r2SCAN+rVV10 gives the Li₃PaS₄(010) surface in No. 13 (remark: about 1.4 eV less on a face of like energy) an electron affinity at the semilocal level of 4.29 eV and a semilocal ionisation potential IP = E_vac − EV of 6.27 eV.
r2SCAN+rVV10 predicts that the double perovskite Ba₂ScNbO₆(100) surface (remark: from the mean of two faces 2.3 eV apart) has an electron affinity at the semilocal level of 1.85 eV and a semilocal ionisation potential IP = E_vac − EV of 5.08 eV.